AgHgSbSe₂ (11-1) (space group P2₁/m) / r2SCAN+rVV10 (remark: perhaps lowered by a distortion) / surface energy σ 0.30 J m⁻²
Cd5Al2Te8 (space group I-4m2), (001) surface / DFT-r2SCAN / surface energy σ 0.35 J m⁻²
MnIr2 (space group Cm), (001) surface / r2SCAN+rVV10 / surface energy σ 2.93 J m⁻²
Sc2Cu17 (space group R-3m), (0001) surface / DFT-r2SCAN / surface energy σ 1.54 J m⁻²
Pd₇Ag (110) (space group Fm-3m) / DFT-r2SCAN / surface energy σ 1.69 J m⁻²
Bi₃Al₅O₁₂ (100) (space group Ia-3d) / DFT-r2SCAN / surface energy σ 1.21 J m⁻²
Sc₄Zn (110) (space group I4/mmm) / DFT-PBEsol / surface energy σ 1.27 J m⁻²
C40 TaSi2 (space group P6422), (11-20) surface / DFT-r2SCAN / surface energy σ 2.28 J m⁻²
SrMn₂F₆ (11-20) (space group P-31m) / r2SCAN+U / surface energy σ 0.59 J m⁻²
Mg₂CoZn₃ (10-11) (space group R-3m) / DFT-r2SCAN / surface energy σ 1.32 J m⁻²
ZrPd₈In₇ (111) (space group Pm-3m) / DFT-r2SCAN / surface energy σ 1.12 J m⁻²
Nb₅GaB₂ (001) (space group I4/mcm) / DFT-r2SCAN / surface energy σ 2.40 J m⁻²
Fe₇Ni₃ (30-1) (space group C2/m) / DFT-r2SCAN / surface energy σ 2.31 J m⁻²
hexagonal C40 TiSi₂ (11-20) / DFT-r2SCAN / surface energy σ 1.86 J m⁻²
TbFeB (space group Pnma), (103) surface / DFT-r2SCAN / surface energy σ 1.47 J m⁻²
CaGa₂Se₄ (113) (space group Fddd) / DFT-r2SCAN / surface energy σ 0.43 J m⁻²
epsilon-Ag₂V₄O₁₁ (40-1) (space group C2/m) / DFT-r2SCAN / surface energy σ 0.40 J m⁻²
Y₃Ge₅ (021) (space group Fdd2) / DFT-r2SCAN / surface energy σ 0.93 J m⁻²
Na₂HgPb (110) (space group Cmcm) / r2SCAN+rVV10 / surface energy σ 0.43 J m⁻²
In (space group I4/mmm), (103) surface / DFT-r2SCAN / surface energy σ 0.38 J m⁻²; vs expt.: In (I4/mmm): mean surface energy 0.674 J/m² (high temperature, near melting point)
beta-NiUO₄ (001) / r2SCAN+U / surface energy σ 0.64 J m⁻²
Sr₂Rh₂Al (11-1) (space group C2/c) / DFT-r2SCAN / surface energy σ 0.79 J m⁻²
CaTa₂O₆ (110) (space group Pbcn) / DFT-r2SCAN / surface energy σ 1.11 J m⁻²
Ca₃Ga₂N₄ (010) (space group C2/c) / DFT-r2SCAN / surface energy σ 1.14 J m⁻²
ordered Mg₀.₅Cd₀.₅SnP₂ (102) (space group I-4) / r2SCAN+rVV10 / surface energy σ 0.90 J m⁻²
BiInS2 (space group Pmc21), (012) surface / r2SCAN+rVV10 (remark: perhaps lowered by a distortion) / surface energy σ 0.49 J m⁻²
NaCaNdF6 (space group P3), (10-10) surface / DFT-r2SCAN (remark: may be polar) / surface energy σ 0.80 J m⁻²
CaAl2O4 (space group P63), (11-22) surface / DFT-r2SCAN / surface energy σ 1.56 J m⁻²
LaYMn4Si4 (space group P4/mmm), (102) surface / DFT-r2SCAN / surface energy σ 1.47 J m⁻²
Sc₆Fe₂Al (100) (space group Immm) / DFT-r2SCAN / surface energy σ 1.40 J m⁻²
Gd₃Ni₆Al₂ (111) (space group Im-3m) / DFT-r2SCAN / surface energy σ 1.63 J m⁻²
paraelectric LiNbO₃ (01-15) / DFT-r2SCAN (remark: perhaps lowered by a distortion) / surface energy σ 0.91 J m⁻²